First-principles data

Task: estimate the DFT (r2SCAN) result for a Ga atom (bonded to 4 O; 3.94 Å from the defect) at interstitial H (charge -1; as a hydroxyl; nearest metals In at 2.6 Å, In at 2.7 Å, Ga at 2.8 Å, In at 2.8 Å and In at 3.0 Å) in amorphous InGaZnO4 quenched at 270 K/ps (remark: such values missed their lab check; a learned potential made the glass; metals trap two of the electrons, and in HSE06 such forms are almost never as stable as charge +1; includes a lasting rearrangement of the glass).
Answer: ⁷¹Ga quadrupole coupling constant (C_Q) 11.7 MHz and quadrupolar asymmetry 0.87